DFT results

the copper nickel zirconium telluride CuNiZrTe3 (C2/m, #12) was studied in r²SCAN, where its average Bader volume per Cu atom equals 15.2 Å3, its average Bader volume per Ni atom equals 14.6 Å3, its average Bader volume per Zr atom equals 15.0 Å3 and its average Bader volume per Te atom equals 34.7 Å3.
intermetallic CaNi2In9 (P6/mmm, #191) was studied in r²SCAN, where its average Bader volume per Ca atom equals 19.4 Å3, its average Bader volume per Ni atom equals 15.4 Å3 and its average Bader volume per In atom equals 25.5 Å3.
intermetallic Tb3Ag3Ga8 (Immm, #71) was studied in r²SCAN, where its average Bader volume per Tb atom equals 17.9 Å3, its average Bader volume per Ag atom equals 19.6 Å3 and its average Bader volume per Ga atom equals 18.8 Å3.
Within r2SCAN+U, the cobalt aluminum fluoride CoAl2F9 (C2/m, #12) is found to have an average Bader volume per Co atom of 7.0 Å3, an average Bader volume per Al atom of 3.0 Å3 and an average Bader volume per F atom of 14.2 Å3.
intermetallic Pd5CuAl4 (P4/mmm, #123) was studied in r²SCAN, where its average Bader volume per Pd atom equals 20.5 Å3, its average Bader volume per Cu atom equals 11.5 Å3 and its average Bader volume per Al atom equals 6.4 Å3.
intermetallic Ag3Ga (P-6m2, #187) was studied in r²SCAN, where its average Bader volume per Ag atom equals 17.5 Å3 and its average Bader volume per Ga atom equals 15.7 Å3.
intermetallic Sc6Cu2Ag (Immm, #71) was studied in r²SCAN, where its average Bader volume per Sc atom equals 15.8 Å3, its average Bader volume per Cu atom equals 26.0 Å3 and its average Bader volume per Ag atom equals 37.6 Å3.
Within r2SCAN+rVV10, In3SCl7 (P3m1, #156) is found to have an average Bader volume per In atom of 14.0 Å3, an average Bader volume per S atom of 28.6 Å3 and an average Bader volume per Cl atom of 29.9 Å3.